Simulation summary

compound  space group  functional  result
AgAc₄LiO₈  No. 65  r²SCAN  effective hole mass parallel to a 1.7 mₑ; hole effective mass along [001] 1.8 mₑ; hole effective mass along [010] 3.1 mₑ
VAgS₂  No. 12  r²SCAN  effective hole mass parallel to a 0.76 mₑ; hole effective mass along [010] 1.5 mₑ; out-of-plane hole effective mass (⊥ ab) 9.0 mₑ
IrSbSe  No. 14  r²SCAN  effective mass of holes at an angle of 15° to [101] 0.25 mₑ; effective mass of holes at an angle of 15° to [101̄] 0.36 mₑ; hole effective mass along [010] 0.74 mₑ
RbAuH4  C2/c  r²SCAN  mh at 8° to the (100) plane normal 0.47 mₑ; hole effective mass along [010] 2.3 mₑ; hole effective mass mh* at 8° from [001] 2.3 mₑ
KH₂Br  No. 59  r2SCAN+rVV10  effective hole mass parallel to a 1.5 mₑ; hole effective mass along [010] 3.5 mₑ; hole effective mass along [001] 12 mₑ
SnCd₂As₄  No. 62  r2SCAN+rVV10  effective hole mass parallel to a 0.18 mₑ; hole effective mass along [001] 0.79 mₑ; hole effective mass along [010] 0.98 mₑ
Cd2ZnPuO6  R3  r²SCAN  in-plane (ab) hole effective mass 3.1 mₑ
BiGa2CrO6  C2/c  r2SCAN+U  hole effective mass along [010] 4.7 mₑ; mh at 18° to the (100) plane normal 7.6 mₑ; hole effective mass mh* at 18° from [001] 11 mₑ
tetragonal sodium thioantimonate  -  r²SCAN  in-plane (ab) hole effective mass 1.7 mₑ; hole effective mass along [001] 1.3 mₑ
Mg₂AtBr₃  No. 164  r2SCAN+rVV10  in-plane (ab) hole effective mass 1.1 mₑ; hole effective mass along [001] 13 mₑ
C2H5NO  R3c  r2SCAN+rVV10  in-plane (ab) hole effective mass 7.3 mₑ; hole effective mass along [001] 7.4 mₑ
NH₄Sb₄F₁₃  No. 82  r²SCAN  in-plane (ab) hole effective mass 6.9 mₑ; hole effective mass along [001] 5.7 mₑ
K2PbMnCl6  C2/m  r2SCAN+U+rVV10  hole effective mass along [010] 1.6 mₑ; effective hole mass parallel to a 2.0 mₑ; out-of-plane hole effective mass (⊥ ab) 9.6 mₑ
HgAcRbO₃  No. 11  r²SCAN  hole effective mass mh* at 2° from [001] 1.9 mₑ; hole effective mass along [010] 3.1 mₑ; mh at 2° to the (100) plane normal 12 mₑ
CaCTeO₅  No. 61  r²SCAN  hole effective mass along [001] 3.2 mₑ; effective hole mass parallel to a 4.4 mₑ; hole effective mass along [010] 5.3 mₑ
Fe₂MgBa₂B₂P₄O₁₈  No. 1  r2SCAN+U  effective hole mass parallel to a 18 mₑ
GaMgNa₂F₇ weberite  -  r²SCAN  effective hole mass parallel to a 2.7 mₑ; hole effective mass along [010] 8.3 mₑ
lutetium tantalate  No. 14  r²SCAN  hole effective mass along [010] 1.2 mₑ; mh at 6° to the (100) plane normal 4.2 mₑ; hole effective mass mh* at 6° from [001] 9.6 mₑ
RbLaTa2O7  P4/mmm  r²SCAN  in-plane (ab) hole effective mass 2.2 mₑ; hole effective mass along [001] 11 mₑ
C16H18O6  P-1  r2SCAN+rVV10  effective hole mass parallel to a 1.6 mₑ
RhTb₆Br₁₀  No. 2  r2SCAN+rVV10  hole effective mass mh* at 4° from [001] 0.53 mₑ; effective mass of holes at an angle of 13° to [11̄0] 2.6 mₑ; mh at 26° to the (100) plane normal 4.6 mₑ
C₁₄H₁₂Cl₂CuN₄S₂  No. 4  r2SCAN+rVV10  hole effective mass along [010] 3.2 mₑ; effective mass of holes at an angle of 2° to [101] 16 mₑ
C14H16B2F4N4  P21/c  r2SCAN+rVV10  hole effective mass along [010] 5.5 mₑ; hole effective mass mh* at 9° from [001] 6.6 mₑ; mh at 9° to the (100) plane normal 21 mₑ
C4H14F2N2O10P2U2  P-1  r2SCAN+rVV10  effective hole mass along a direction 4 degrees from the crystallographic b axis 5.7 mₑ; mh at 15° to the (100) plane normal 20 mₑ; hole effective mass mh* at 19° from [001] 30 mₑ
C₃H₈AgN₅O₂  No. 4  r2SCAN+rVV10  hole effective mass along [010] 3.6 mₑ; effective mass of holes at an angle of 32° to [101̄] 4.5 mₑ; effective mass of holes at an angle of 14° to [101] 6.3 mₑ
TlGeIO₆  No. 149  r²SCAN  in-plane (ab) hole effective mass 1.4 mₑ; hole effective mass along [001] 0.47 mₑ
beta-gadolinium molybdate  No. 113  r²SCAN  in-plane (ab) hole effective mass 36 mₑ
C₁₁H₁₆N₂O₃  No. 2  r2SCAN+rVV10  hole effective mass mh* at 15° from [001] 3.1 mₑ; effective hole mass along a direction 21 degrees from the crystallographic b axis 11 mₑ; mh at 19° to the (100) plane normal 12 mₑ
SnTeO₄  No. 30  r²SCAN  hole effective mass along [010] 0.68 mₑ; hole effective mass along [001] 2.2 mₑ; effective hole mass parallel to a 5.4 mₑ
Ba2SrReO6  R-3  r²SCAN  in-plane (ab) hole effective mass 3.0 mₑ; hole effective mass along [001] 2.5 mₑ
NpYK₂Te₄  No. 10  r2SCAN+rVV10  hole effective mass mh* at 8° from [100] 1.0 mₑ; hole effective mass along [010] 2.4 mₑ; hole effective mass at 8 degrees from the direction perpendicular to the ab plane 4.8 mₑ
Ra2AsI  R-3m  r2SCAN+rVV10  in-plane (ab) hole effective mass 5.5 mₑ; hole effective mass along [001] 15 mₑ